DFT results

Task: estimate the r2SCAN-D4//ωB97X-D3(BJ) result for the gas-phase dissociation SbH2Cl → SbHCl + H (remark: not checked against measurements).
Answer: ΔE_diss(0 K) 2.62 eV

Q: What does r2SCAN on r2SCAN+rVV10 geometries give for a surface O atom (bonded to O, Zn and In; 2.6 Å below the adsorbate-free surface's top heavy atom) beside reacted F2 (split into F (on Ga and Zn) and F (on Zn)) on bare amorphous InGaZnO4 (coverage 0.86 per nm²) (remark: one small patch, and a learned potential made the glass; other products may be lower)?
A: The ground-state partial charge on O from Bader analysis is -0.65 e and the Bader charge of O with the core hole (hole charge included) is -0.41 e.

Task: estimate the ωB97X-D3(BJ) result for gaseous In(NMe3) (name: (trimethylamine)indium).
Answer: zero point energy (ZPE) 3.327 eV

Q: What does ωB97X-D3(BJ) give for gaseous IrCl(CO)3⁺ (doublet, cation of: tricarbonylchloroiridium)?
A: The lowest net spin N_α − N_β on one CO ligand (Hirshfeld partitioning) is 0.00 and the max. Hirshfeld spin population per carbonyl ligand is 0.04.

Task: estimate the RPBE//rev-vdW-DF2 result for the reaction Ru(EtCp)2(g) + 1/3 CH3CH(CH3)OH(g) → Ru(s) + 1/3 CH3C(CH3)O(g) + 14/3 CH3CCH(g) (remark: this method missed its lab check, putting depositions too far uphill).
Answer: E_elec(products) − E_elec(reactants) 7.39 eV, reaction Gibbs energy at 200 °C with all gaseous species at partial pressures of 1 bar 3.50 eV, reaction Gibbs energy at 300 °C with all gaseous species at partial pressures of 1 bar 2.78 eV and reaction Gibbs energy at 400 °C with all gaseous species at partial pressures of 1 bar 2.07 eV

Q: What does rev-vdW-DF2 give for BHOC(CH₃)(CHC(CH₃)(O))/Rh(111)?
A: The length of the longest O-C bond within the adsorbed species is 1.42 Å and the longest C–C bond in the adsorbed species is 1.51 Å.

Task: estimate the harmonic transition-state theory on rev-vdW-DF2 result for CH₃OH* + Br* → CH₃O* + HBr* on Mo(110) predosed to 5.3 Br per nm² (surface cell area 1.12 nm²) (remark: this method missed its lab check on clean surfaces' barriers; the layer rearranges into a higher form than its reference, and a lower one may exist).
Answer: log10 of the site-normalized forward rate constant in s⁻¹ at unit coverages, 200 °C -0.2, log10 of the site-normalized forward rate constant in s⁻¹ at unit coverages, 300 °C 2.0, log10 of the site-normalized forward rate constant in s⁻¹ at unit coverages, 400 °C 3.6 and log10 k_b (s⁻¹ per site, unit coverages) at 300 °C 7.9

Q: What does r2SCAN+rVV10 give for vacancy-compensated 12.5 cation% La-doped ZrO₂ in the polar Pca21 structure (3.12% of O sites vacant, layer-by-layer dopant filling of adjoining cation planes stacked along a) (cell and ions relaxed to zero stress, Zr₂₈La₄O₆₂ cell, single-domain state, 1 along the long axis, 3 along P measured from the fluorite phase) (remark: a more distorted form of the stress-free polar phase is lower)?
A: The e33 (clamped-ion) is 0.46 C m⁻², the ion-relaxation contribution to e33 is -1.33 C m⁻² and the clamped-ion C33 is 402 GPa.

Task: estimate the scalar-relativistic r2SCAN result for the isolated neutral Mg–Bi diatomic system (head-on impact, CM-frame energies, lowest electronic state obtained) (remark: not checked against measurements).
Answer: closest-approach distance at 300 eV 0.818 Å, closest-approach distance at 1000 eV 0.570 Å and closest-approach distance at 3000 eV 0.3941 Å

Task: estimate the PBEsol on HSE06 geometries result for Ge on Si's site next to interstitial F in alpha-quartz SiO2 (space group P3221) (charge 0, spin 1/2, about C1 symmetry, nucleus: Si with 4 O at 1.61 to 1.62 Å, 4.29 Å from the atom with the most spin) (remark: HSE06, which gave the structure, may spread the hole too far; the isotropic part lacks core polarization).
Answer: Si-29 contact hyperfine constant 1.04 MHz and ²⁹Si dipolar hyperfine coupling T (A∥ = a_iso + 2T) -0.12 MHz

Task: estimate the HSE06 on r2SCAN+rVV10 geometries result for polar o-ZrO₂ with 18.8% of the cations replaced by Fe and 4.69% of the O sites left vacant as compensation (0 GPa, one Zr₂₆Fe₆O₆₁ quasirandom supercell, spatially uniform +P to −P switching, cross-plane oxygen motion through Pbcm) (remark: not checked against measurements).
Answer: activation barrier for ferroelectric switching 146.9 meV per formula unit

Q: What does DFT-PBEsol give for the band of the Si-Cl stretch of Cl bonded to Si (one mode per cell) at the reacting site before the step SiCl2(g) + Cl* → SiCl3* (at a surface Si atom) on Cl:Si(001)-2×1 (cell area 2.4 nm²)?
A: The harmonic vibrational frequency is 540 cm⁻¹.

Task: estimate the DD-PBE0 on HSE06 geometries result for Ge on N's site in beta-Si3N4 (space group P63/m) (charge -2, spin 1/2, on the N site with 3 Si at a mean 1.74 Å, about Cs symmetry, nucleus: N with 3 Si at 1.71 to 1.74 Å, 4.5 Å from the atom with the most spin, mean of 2 alike) (remark: this charge is never the stable one).
Answer: isotropic ¹⁴N hfcc 5.47 MHz, nitrogen-14 anisotropic hyperfine parameter (A∥ − a)/2 0.31 MHz, ¹⁴N quadrupole coupling constant e²qQ/h -2.09 MHz and spin density integrated over the atom's Voronoi cell 0.008 electrons

Task: estimate the PBEsol on HSE06 geometries result for the model's only O atom bonded to one Al, one Ga and one Zn in the amorphous In3GaZn2O8 in a stack of a-Al₂O₃-coated a-In₃GaZn₂O₈ (remark: atoms' shifts narrowly missed their lab check; one small model of the interface).
Answer: O 1s binding energy shift without final-state screening, with zero at the mean line inside the amorphous In₃GaZn₂O₈ film -0.56 eV

Task: estimate the HSE06 ΔSCF on r2SCAN+rVV10 geometries result for a surface O atom (bonded to 3 Cu, and to Hf of the adsorbate; 0.3 Å above the adsorbate-free surface's top heavy atom; one of 2 alike) beside the adsorbed product of the step HfCl4 → HfCl3* + Cl* on clean (111) surface of Cu₂O (at a coverage of 0.81/nm²) (remark: its lab check passed, but had no case like this; another termination may be more stable; the surface is metastable, as it has a lower form; the product may have lower forms; less sure, as electrons probably drifted into a level that the hole pulls down).
Answer: O 1s XPS peak position on a binding-energy scale zeroed at the adsorbate-free surface's vacuum level and calibrated with one measured line 535.81 eV and O 1s core-level shift with respect to the substrate line 0.14 eV

Q: What does HSE06 on r2SCAN+rVV10 geometries give for polar orthorhombic (space group No. 29) ZrO₂ with Ge on 3.12% of cation sites and uncompensated V_O on 3.12% of the O sublattice (0 GPa, one Zr₃₁GeO₆₂ quasirandom supercell, spatially uniform +P to −P switching, cross-plane oxygen motion through Pbcm) (remark: not checked against measurements)?
A: The activation barrier for ferroelectric switching is 155.9 meV per formula unit.

Q: What does r2SCAN+rVV10 give for SrTiO₃ (perovskite, 8 f.u.) with Ti-for-Sr substitution (×1) and Sr vacancy (×1) (lowest-energy config. found, stress = 0, SG P1, pseudocubic a ≤ b ≤ c) (remark: this method missed its lab check; functionals give different space groups; the cell is polar, so this may be a frozen ferroelectric's response; omits the quantum motion that keeps real SrTiO3 non-polar)?
A: The soft TO mode frequency for E ∥ a is 79 cm⁻¹, the wavenumber of the soft transverse optical phonon polarised along b is 228 cm⁻¹, the soft-mode wavenumber along c is 79 cm⁻¹, the relative contribution of the soft mode to the lattice dielectric constant along a is 0.43, the soft-mode fraction of the ionic dielectric constant along b is 0.44 and the fraction of the c-axis ionic permittivity due to the soft mode is 0.12.

Q: What does r2SCAN+rVV10//rev-vdW-DF2 give for the reaction SiBr3* → SiBr2* + Br* on Si-terminated hexagonal MoSi2(10-11) (remark: not checked against measurements; the surface itself rearranges)?
A: The reaction energy with each species adsorbed separately is -0.99 eV.

Q: What does ωB97M-V/SMD//B3LYP-D4 give for NH₃-assisted hydrolysis of the W–O bond in the WO₃ cluster model WO₂(OH)-OWO₂OH in aqueous solution (with 3 extra water molecules treated explicitly, 1 mol L⁻¹ etchant, via hydrolysis) (remark: this method missed its lab check; includes the metal's uptake of water; the metal may hold too few waters; forms with a further bridge, which can be much lower, were left out)?
A: The ΔE_el(separated reactants → reactant complex) is -176.0 kJ mol⁻¹, the ΔE‡ for W–O cleavage relative to separated reactants is -114.6 kJ mol⁻¹ and the electronic energy of the exit-channel complex relative to the separated-reactant asymptote is -123.1 kJ mol⁻¹.

Task: estimate the ωB97M-V//ωB97X-D3(BJ) result for the removal of one chlorine atom from an isolated SnCl₄(PH₃) molecule to leave SnCl₃(PH₃) (remark: not checked against measurements).
Answer: ΔE_diss(0 K) 3.48 eV

Q: What does HSE06 + Boltzmann transport with a constant mean free path give for Mg₅Ga₂ (space group Ibam, No. 72) (DFT-r2SCAN optimised structure, c_0 < a_0 < b_0) (remark: the same calculation in r2SCAN missed its lab check; the mean Hall coefficient's sign depends on the scattering that is assumed)?
A: The normal Hall coefficient at 295 K (low field along a, negative for n-type conduction) is -0.393 ×10⁻¹⁰ m³/C, the ordinary R_H (B ∥ b, B → 0, 295 K) is -0.282 ×10⁻¹⁰ m³/C, the low-field ordinary Hall coefficient R_H at 295 K for B ∥ c is 0.503 ×10⁻¹⁰ m³/C and the orientation-averaged normal Hall coefficient at 295 K (low field, negative for n-type conduction) is -0.058 ×10⁻¹⁰ m³/C.

Q: What does r2SCAN+rVV10 give for an inhibitor layer of bis(dimethylamino)dimethylsilane (bound by SiMe2(NMe2)2 → SiC4H12N* + C2H6N*) on bare TiN(100) slab (supercell area 1.78 nm², surface density 0.6 molecules per nm²)?
A: The fractional surface coverage by the molecules' van der Waals spheres is 0.36, the diameter of the largest opening between the molecules is 9.0 Å and the average adsorbate height above the surface (to the top atom of each molecule) is 4.0 Å.

Q: What does DFT-r2SCAN give for titanium incorporated on the aluminum sublattice (Ti_Al) in CuAl₂ (space group I4/mcm, No. 140) (structure: θ phase, supercell size: 96 sites)?
A: The Ti magnetic moment is 0.14 μB.

Task: estimate the binary-encounter-Bethe (BEB) theory on Hartree-Fock orbitals with an ωB97M-V threshold result for gaseous AlCl2(OSiMe3) (name: dichloro(trimethylsiloxo)aluminium) (remark: not checked against measurements).
Answer: maximum total ionisation cross section by electron impact 21.1 Å² and peak position of the electron-impact ionization cross section 74 eV

Q: What does DFT-r2SCAN give for the hydrogen-aluminum pair (Hᵢ–Al_Si) in HfSiO₄ (space group I4₁/amd, No. 141) (C1 geometry, q = 0)?
A: The hydrogen–oxygen bond distance in the defect center is 0.985 Å, the H···O distance from the defect H atom to the nearest acceptor it points toward is 1.961 Å and the net integrated spin magnetization is 0 μB.

Q: What does r2SCAN+rVV10 give for a surface Al atom (bonded to 5 O, and to S of the adsorbate; 0.8 Å below the adsorbate-free surface's top heavy atom) beside the adsorbed product of the step OH* + EtSH → SEt* + H2O on hydroxylated α-Al₂O₃(0001) surface with 15.3 bridging OH groups per nm² (at a coverage of 0.73/nm²) (remark: the product may have lower forms)?
A: The shortest Al–O bond is 1.81 Å, the Al-O bond length (max) is 1.96 Å and the Al–S(ads) bond length is 2.54 Å.

Task: estimate the DFT-PBEsol result for an ordered alloy with Sc substituting for 1 of 4 Ga atoms in GaN (space group P6₃mc, No. 186) (wurtzite-type, uncharged Ga₃ScN₄ cell in space group P3m1 with full (0001) monolayers of Sc).
Answer: mean a-axis lattice parameter in terms of the host cell 3.255 Å and c_avg (host-cell basis) 5.271 Å

Q: What does optB88-vdW//r2SCAN+rVV10 give for the reaction [C5HF6O2]* + Ru(tmm)(CO)3 → [C5HF6O2]Ru(tmm)(CO)2* + CO (Ru(tmm)(CO)3 = tricarbonyl(trimethylenemethane)ruthenium) at a full inhibitor layer of hexafluoroacetylacetone (enol) (bound by Hhfac → C5HO2F6* + ½ H2; 2.7 per nm²) on bare Cu(111) (1.48 nm² cell) (remark: not checked against measurements; the separated products may be too high)?
A: The net reaction energy with reactants and products at infinite separation is 1.54 eV.

Task: estimate the rev-vdW-DF2 result for cyclo[CH2CH2CH2CHCH] adsorbed on N-terminated ε-TaN(10-11) (remark: this method missed its lab check on binding energies).
Answer: Gibbs free energy change on adsorption (harmonic) at 200 °C and 10 Pa -0.67 eV, Gibbs free energy change on adsorption (harmonic) at 300 °C and 10 Pa -0.39 eV and Gibbs free energy change on adsorption (harmonic) at 400 °C and 10 Pa -0.11 eV

Q: What does r2SCAN + Boltzmann transport with a constant mean free path give for hexagonal BaZrSe₃ (r²SCAN geometry) (remark: this method missed its lab check; without dispersion, so weakly bound layers or chains may lie too far apart; its Fermi surface is small, so slight doping could change this greatly; it has a gap, or nearly one, in some functional, so may be no metal; the mean Hall coefficient's sign depends on the scattering that is assumed; may not be converged; the bands' parts of the mean Hall coefficient nearly cancel, so unequal scattering could change even its sign)?
A: The normal Hall coefficient at 295 K (low field along a, negative for n-type conduction) is -194 ×10⁻¹⁰ m³/C, the low-field ordinary Hall coefficient R_H at 295 K for B ∥ c is 426 ×10⁻¹⁰ m³/C and the orientation-averaged normal Hall coefficient at 295 K (low field, negative for n-type conduction) is 12.7 ×10⁻¹⁰ m³/C.

Q: What does ωB97M-V/SMD//B3LYP-D4 give for the second reaction intermediate (IM2) in the aqueous-phase Si–O scission of the SiO₂ model cluster Si(OH)₃-OSi(OH)₃ by HF (3 further explicit waters, etchant at 1 mol/L, associative path; at this point: adduct)?
A: The bond order (Wiberg) of the Si–O linkage to the departing fragment is 0.37, the net atomic charge of the silicon centre from intrinsic atomic orbitals is 1.93 e, the IAO charge on the leaving O is -0.87 e and the Wiberg index of the Si–F bond just formed is 0.52.

Q: What does HSE06-D3(BJ)//r2SCAN+rVV10 give for the reaction O-[C6H11]* + MoO2Cl2 → O-MoOCl2(O[C6H11])* at a full inhibitor layer of 3-hexyne (bound by hexyne + H* → C6H11*; 2.7 per nm²) on amorphous MoO₃ surface bearing 4.1 OH groups per square nanometer, a model of the native oxide on Mo metal (1.46 nm² supercell) (remark: not checked against measurements; one patch of a glass that a learned potential made)?
A: The saddle-point energy relative to the isolated reactants is 0.49 eV, the activation barrier from the adsorbed state is 1.21 eV and the adsorbed-product state energy with respect to the isolated reactants is -0.95 eV.